First-principles data

ωB97X-D3(BJ) run on gaseous PdCpF⁺, doublet, cation of: (cyclopentadienyl)fluoropalladium finished: Pd partial atomic charge (Hirshfeld) = 0.91 e, Hirshfeld (stockholder) charge of coordinated cyclopentadienyl = 0.46 e, F partial atomic charge (Hirshfeld) = -0.36 e, Pd Hirshfeld spin population = 0.47, Hirshfeld ρ_spin(Cp) = 0.45, F Hirshfeld spin population = 0.07
ωB97X-D3(BJ) run on gaseous PdO⁻, doublet, anion of: palladium monoxide finished: Pd partial atomic charge (Hirshfeld) = -0.32 e, O partial atomic charge (Hirshfeld) = -0.68 e, Pd Hirshfeld spin population = 0.26, O Hirshfeld spin population = 0.74
ωB97X-D3(BJ) run on gaseous PdOF⁻, triplet, anion of: fluorooxopalladium finished: Pd partial atomic charge (Hirshfeld) = 0.17 e, O partial atomic charge (Hirshfeld) = -0.58 e, F partial atomic charge (Hirshfeld) = -0.59 e, Pd Hirshfeld spin population = 0.99, O Hirshfeld spin population = 0.94, F Hirshfeld spin population = 0.07
ωB97X-D3(BJ) run on gaseous Pd(hfac)2⁻, doublet, anion of: bis(hexafluoroacetylacetonato)palladium finished: Pd partial atomic charge (Hirshfeld) = 0.52 e, Hirshfeld charge on each hexafluoroacetylacetonato ligand = -0.76 e, Pd Hirshfeld spin population = 0.83, Hirshfeld spin population on each hexafluoroacetylacetonato ligand = 0.09
ωB97X-D3(BJ) run on gaseous Pd(O2CH)⁺, singlet, cation of: (formato)palladium finished: Pd partial atomic charge (Hirshfeld) = 0.95 e, Hirshfeld charge on the formato ligand = 0.05 e
ωB97X-D3(BJ) run on gaseous Pd(allyl)F⁻, doublet, anion of: (allyl)fluoropalladium finished: Pd partial atomic charge (Hirshfeld) = 0.34 e, allyl Hirshfeld charge = -0.71 e, F partial atomic charge (Hirshfeld) = -0.64 e, Pd Hirshfeld spin population = 0.58, Hirshfeld spin population on the allyl ligand = 0.38, F Hirshfeld spin population = 0.04
ωB97X-D3(BJ) run on gaseous PdCl2⁻, doublet, anion of: palladium dichloride finished: Pd partial atomic charge (Hirshfeld) = 0.33 e, net charge on each Cl atom from Hirshfeld population analysis = -0.66 e, Pd Hirshfeld spin population = 0.92, Hirshfeld ρs per Cl atom = 0.04
ωB97X-D3(BJ) run on gaseous PdMe⁺, singlet, cation of: methylpalladium finished: Pd partial atomic charge (Hirshfeld) = 0.84 e, methyl ligand Hirshfeld charge q(Me) = 0.16 e
ωB97X-D3(BJ) run on gaseous PdO⁺, quartet, cation of: palladium monoxide finished: Pd partial atomic charge (Hirshfeld) = 0.98 e, O partial atomic charge (Hirshfeld) = 0.02 e, Pd Hirshfeld spin population = 1.34, O Hirshfeld spin population = 1.66
ωB97X-D3(BJ) run on gaseous PdOF⁺, triplet, cation of: fluorooxopalladium finished: Pd partial atomic charge (Hirshfeld) = 1.22 e, O partial atomic charge (Hirshfeld) = 0.04 e, F partial atomic charge (Hirshfeld) = -0.26 e, Pd Hirshfeld spin population = 0.49, O Hirshfeld spin population = 1.50, F Hirshfeld spin population = 0.01
ωB97X-D3(BJ) run on gaseous PdH(acac)⁻, doublet, anion of: (acetylacetonato)hydridopalladium finished: Pd partial atomic charge (Hirshfeld) = 0.16 e, q_Hirshfeld(terminal H on central Pd) = -0.36 e, net Hirshfeld charge on the acetylacetonato ligand = -0.80 e, Pd Hirshfeld spin population = 0.84, Hirshfeld spin on the terminal H bound directly to the central Pd = 0.08, Hirshfeld spin population on the acetylacetonato ligand = 0.08
ωB97X-D3(BJ) run on gaseous PdI⁻, singlet, anion of: palladium monoiodide finished: Pd partial atomic charge (Hirshfeld) = -0.21 e, I partial atomic charge (Hirshfeld) = -0.79 e
ωB97X-D3(BJ) run on gaseous PdCp(OH), name: (cyclopentadienyl)(hydroxo)palladium (remark: a ground state's spin is unsure) finished: Pd partial atomic charge (Hirshfeld) = 0.63 e, Hirshfeld (stockholder) charge of coordinated cyclopentadienyl = -0.24 e, total Hirshfeld charge on the hydroxido ligand = -0.39 e, Pd Hirshfeld spin population = 1.17, Hirshfeld ρ_spin(Cp) = 0.56, spin population (Hirshfeld) of the hydroxido ligand = 0.27
ωB97X-D3(BJ) run on gaseous Pd(CO)⁻, doublet, anion of: carbonylpalladium finished: Pd partial atomic charge (Hirshfeld) = -0.30 e, net Hirshfeld charge on coordinated CO = -0.70 e, Pd Hirshfeld spin population = 0.67, Hirshfeld spin population on the carbonyl ligand = 0.33
ωB97X-D3(BJ) run on gaseous Pd(CO)2, name: dicarbonylpalladium finished: Pd partial atomic charge (Hirshfeld) = 0.17 e, Hirshfeld fragment charge of each CO ligand = -0.09 e
ωB97X-D3(BJ) run on gaseous Pd(O2CH)⁻, singlet, rearranged, anion of: (formato)palladium finished: Pd partial atomic charge (Hirshfeld) = -0.15 e
ωB97X-D3(BJ) run on gaseous Pd(OAc)2⁺, doublet, cation of: bis(acetato)palladium finished: Pd partial atomic charge (Hirshfeld) = 1.08 e, Hirshfeld charge on each acetato ligand = -0.04 e, Pd Hirshfeld spin population = 0.88, Hirshfeld spin population on each acetato ligand = 0.06
ωB97X-D3(BJ) run on gaseous PdBr2⁺, doublet, rearranged, cation of: palladium dibromide finished: Pd partial atomic charge (Hirshfeld) = 0.64 e, net charge on each Br atom from Hirshfeld population analysis = 0.18 e, Pd Hirshfeld spin population = 0.81, Hirshfeld ρs per Br atom = 0.10